Simulation summary

Na2CN2 in C2/m / RS-DDH / computed band-gap energy 5.84 eV